Calculated properties

amorphous In-Ga-Zn-O (In:Ga:Zn = 1:1:4), O atom (neighbours In at 2.05 Å (which has 4 O), In at 2.25 Å (6 O), In at 2.27 Å (6 O), Zn at 2.28 Å (4 O); 1.96 Å from the defect) at an O vacancy (charge +2; the missing O was bonded to 1 In and 3 Zn; nearest metals Zn at 1.9 Å, Zn at 2.1 Å, In at 2.2 Å, Zn at 2.5 Å and Zn at 3.6 Å); LAK ΔSCF on r2SCAN geometries (remark: not checked against measurements; a learned potential made the glass; without the cell's charged background, about 0.2 eV higher per unit of positive charge); O 1s core-level shift (CLS) from the mean O binding energy in the pristine film: 0.42 eV
tetragonal (P42/nmc) ZrO2 with Sb on 12.5% of the cation sites and compensating vacancies on 3.12% of the O sites, stress-free, one quasi-random Zr28Sb4O62 cell; r2SCAN+rVV10 (remark: the tetragonal cell is distorted, and is tetragonal only on average); CN_eff(Sb): 4.0; average first-shell bond length of Sb: 2.099 angstrom; CN_eff(Zr): 6.5; average first-shell bond length of Zr: 2.144 angstrom; CN_eff(O): 3.2; average first-shell bond length of O: 2.142 angstrom
bare W(110) surface, reaction [C2H6N]* + AlMe2(OiPr) → Me* + [C2H6N]AlMe(OiPr) (AlMe2(OiPr) = isopropoxodimethylaluminium) at a full inhibitor layer of bis(dimethylamino)dimethylsilane (bound by SiMe2(NMe2)2 → SiC4H12N* + C2H6N*; 1.3 per nm²), 1.48 nm² periodic slab model; rev-vdW-DF2//r2SCAN+rVV10 (remark: not checked against measurements; the top may be a constrained point on the way into the layer); ΔETS (vs. separated reactants): 0.80 eV
process H2O2 + Si(OH)3(OGe(OH)3) → Ge(OH)3(OOH) + Si(OH)4 in the aqueous phase, undissociated species, c = 1 mol/L, pure H2O as implicit solvent only; DLPNO-CCSD(T)/CBS//B3LYP-D4 plus ωB97M-V/SMD solvation (remark: checked against only a few measurements); ΔG_rxn at 25 °C: 15.3 kJ/mol
SiO2(101) (α-cristobalite, single SiOH: 4.9 nm⁻²), adsorbed product of the step O-H* + W(NtBu)2(NMe2)2 → O-W(NtBu)2(NMe2)* + HNMe2, adsorption density 0.61 nm⁻²; r2SCAN on r2SCAN+rVV10 geometries (remark: the product may have lower forms); adsorbate-induced VL shift vs. the surface before adsorption: -0.60 eV
α-Al2O3, point defect Zr_{Al}, charge 0, spin 1/2, about C1 symmetry, nucleus: Al with 6 O at 1.84 to 1.97 Å, 3.57 Å from the atom with the most spin; PBEsol on HSE06 geometries (remark: the isotropic part lacks core polarization); isotropic hyperfine parameter a for ²⁷Al: 5.71 MHz; ²⁷Al dipolar hyperfine coupling b (A∥ = a_iso + 2b): 0.57 MHz
bulk diffusion of H in Ru; r2SCAN (remark: this method missed its lab check); Arrhenius activation energy for diffusion, including any point-defect formation term: 0.52 eV
C6H5NH2 on clean Cu(111), associative (non-dissociative) adsorption at 1.14 nm⁻²; rev-vdW-DF2 (remark: the same calculation in r2SCAN+rVV10 missed its lab check); E_ads (negative for stable adsorption): -0.91 eV
one Cr atom on free-standing monolayer 1H-MoS2 with a 21.8° tilt boundary of pentagons and heptagons, with S-S bonds; r2SCAN+rVV10 (remark: this method missed its lab check); E_ads at the most favorable site, referenced to the isolated atom, positive for binding: 4.65 eV; ΔETS for atom permeation, referenced to the gas-phase atom: -3.23 eV; relative energy of the deepest site (zero: Cr atom in its bulk): -0.90 eV; formation energy of the pass-through transition state, referenced to bulk Cr: 0.52 eV; most favorable site energy, adatom on the perfect sheet as reference: -3.28 eV; energy of the penetration transition state referenced to the adatom on the pristine sheet: -1.85 eV
gas-phase reaction [InI3]2 → 2 InI3; a collision-limit estimate on CCSD(T)//PBE0-D3(BJ) (remark: not checked against measurements); log10(k∞,max/s⁻¹) at 200 °C: 7.7; log10(k∞,max/s⁻¹) at 300 °C: 9.7; log10(k∞,max/s⁻¹) at 400 °C: 11.1
gas-phase reaction CoCp(vtms)(CO) → CoCp(CO) + SiMe3(vinyl), vtms: vinyltrimethylsilane; a collision-limit estimate on CCSD(T)//PBE0-D3(BJ) (remark: not checked against measurements; a large T1 diagnostic); log10(k∞,max/s⁻¹) at 200 °C: 3.4; log10(k∞,max/s⁻¹) at 300 °C: 6.5; log10(k∞,max/s⁻¹) at 400 °C: 8.6
the reaction Ir(CH2CHCH2)(CO)* → Ir(CH2CHCH2)* + CO* on Ir(211); harmonic transition-state theory on r2SCAN+rVV10//rev-vdW-DF2 (remark: the same calculation in rev-vdW-DF2 missed its lab check on barriers); lg(k_fwd/s⁻¹) at 200 °C: 5.4; lg(k_fwd/s⁻¹) at 300 °C: 6.6; lg(k_fwd/s⁻¹) at 400 °C: 7.5; common logarithm of the rate constant of the back reaction in s⁻¹ per site, at 300 °C and unit coverages: 4.1
Fe(C5HF6O2)(H2O)4²⁺ (aq), octahedral, sextet, ligand bound by 2 carbonyl O; ligand, in any protonation state: hexafluoroacetylacetonate; B3LYP-D4/C-PCM with no outer waters; O–H bond length of the H with the most positive partial charge: 0.974 angstrom; ZPE: 431.4 kJ/mol; co-ordination number of the iron centre: 6
surface reaction PtCl2* → PtCl* + Cl* on the Si-terminated PtSi(011) surface (axes b < a < c); r2SCAN+rVV10//rev-vdW-DF2 (remark: this method puts whole depositions too far uphill); reaction energy for separately adsorbed reactants and products: -0.63 eV
β-Si3N4(0001) with 6.0 NH2 and 6.0 NH per nm², C atom (in C2H7NSi; bonded to 3 H and N; one of 2 alike) of the adsorbed product of the step N-H* + N-SiH(NMe2)2* → (N)2SiH(NMe2)* + HNMe2 (earlier: SiH(NMe2)3 binds at N-H and loses NMe2 as HNMe2), coverage 0.67 per nm²; r2SCAN on r2SCAN+rVV10 geometries (remark: the product may have lower forms); ground-state partial charge on C from Bader analysis: 0.38 e; Bader atomic charge q(C) in the core-hole final state, hole charge counted: -0.74 e; core-hole-induced increase in the adsorbate's Bader electron count (overestimates CT): 0.13
Si(100)-(2×1), with one H on each dimer atom, etch step (*Si)SiH3 → *SiH + SiH2(g) (SiH2 leaving; once the site has reacted with 2 H2), 1.18 nm² cell; HSE06-D3(BJ)//r2SCAN+rVV10 (remark: its k-points omit Γ, so the gap may be too wide; may include the relief of strain in an etched pit); theoretical electronic band gap of the thin slab model at the end of the step, including surface states, with any evolved gas removed: 2.28 eV; highest occupied energy level of the slab relative to vacuum after the reaction step and removal of any gaseous product: -5.53 eV; vacuum-referenced energy of the slab's lowest unoccupied state after reaction and desorption of any volatile product: -3.26 eV